Calculated properties

- monoclinic Sc3In2GaN6 in C2/m, (100) surface, 9.7 Å slab: DFT-r2SCAN electron affinity 4.12 eV
- tetragonal SiO2 in I-4, (110) surface, 18.8 Å slab: optB88-vdW electron affinity 4.41 eV [experimental value: SiO2 (amorphous): electron affinity 0.9 eV (300 K, approximate)]
- β-Sn3N4, (0001) surface, 6.9 Å slab: DFT (LDA) (remark: doubtful: the cells may differ in a second way, such as a distortion that only some of them made, so their differences needn't come from the stated change) electron affinity 5.16 eV
- In2GaSe2S, nanosheet: DFT (LDA) electron affinity 4.27 eV
- monoclinic ZrGeO4 in C2/m, (100) surface, 11.2 Å slab: HSE06@PBE electron affinity 2.83 eV
- SiSn in R-3m, (0001) surface, 20.6 Å film, hydrogen-capped: HSE06@PBE electron affinity 3.64 eV
- monoclinic Cd2P3Cl in C2/c, (001) surface, 3.8 Å slab: DFT-PBEsol electron affinity 3.43 eV
- Al2TeSe, Bi substituting for Se in a sheet, 1 in 9: DFT-PBEsol (remark: doubtful) electron affinity 4.99 eV
- layered α-LiAlO2, (11-20) surface, 5.6 Å slab: DFT-PBEsol electron affinity 2.47 eV
- tetragonal ordered PbS0.5Se0.5 in P4/nmm, (100) surface, 4.3 Å slab: DFT-r2SCAN electron affinity 3.07 eV
- Ga2AlAs2Sb in P3m1, (11-20) surface, 4.2 Å film: DFT-HSE06 electron affinity 3.47 eV
- In3Ga3S3TeSe2, nanosheet: LAK (remark: doubtful) electron affinity 3.19 eV
- ilmenite-type MgGeO3, (0001) surface, 13.8 Å slab: DFT (LDA) electron affinity 2.21 eV
- rhombohedral WS2, nanosheet, 2-layer: HSE06@PBE (remark: doubtful) electron affinity 3.53 eV
- ordered Mg0.5Zn0.5O, (001)-oriented film, slab thickness of about 11 Å: DFT-PBE electron affinity 3.04 eV
- rhombohedral PbSnSSe in R3m, (11-20) surface, 8.5 Å slab: HSE06@PBE electron affinity 3.40 eV
- trigonal CdZn2S2Se in P3m1, (11-20) surface, 5.9 Å slab: vdW-DF electron affinity 3.74 eV
- trigonal MgCd2Te3 in P3m1, (11-20) surface, 4.7 Å slab: HSE06@PBE electron affinity 3.15 eV
- hexagonal GaS in P-6m2, nanosheet, 2-layer: PBE+D3(BJ) electron affinity 3.82 eV
- AlAs, (110)-oriented film, slab thickness of about 8 Å: DFT-r2SCAN electron affinity 4.24 eV
- rhombohedral SnBiSbTe4 in R3m, nanosheet, number of layers: 1: r2SCAN+rVV10 (remark: doubtful) electron affinity 4.22 eV
- rhombohedral GaInO3 in R-3, (0001) surface, 18.8 Å slab: PBE0@PBE electron affinity 3.87 eV
- Ti2N2O in Cc, (010) surface, 7.7 Å film: DFT-PBE electron affinity 4.54 eV
- trigonal ordered Cd0.5Hg0.5Te in P3m1, (11-20) surface, 4.6 Å slab: PBE+D3 electron affinity 3.40 eV
- tetragonal LiBGeO4 in I-4, (100) surface, 9.1 Å slab: DFT-PBE electron affinity 3.85 eV
- trigonal CdZnSSe in P3m1, (11-20) surface, 8.2 Å slab: DFT-r2SCAN electron affinity 3.91 eV
- orthorhombic TlBiCl4 in Cmmm, (010) surface, 20.2 Å slab: DFT-PBE electron affinity 4.74 eV
- BiSb3SeSTe4, sheet: DFT-PBE electron affinity 4.48 eV
- trigonal ordered Ga0.5Al0.5P in P3m1, (11-20) surface, 5.8 Å slab: DFT (LDA) electron affinity 4.79 eV
- Sn2STe in R-3m, (11-20) surface, 4.3 Å film: DFT-PBE electron affinity 3.63 eV
- hexagonal ordered Si0.5Ge0.5 in P-6m2, (0001) surface, H-capped slab of thickness 12.9 Å: DFT-r2SCAN electron affinity 3.55 eV
- AlInGa4As6 in Cm, (010) surface, 6.1 Å film: DFT (LDA) electron affinity 5.05 eV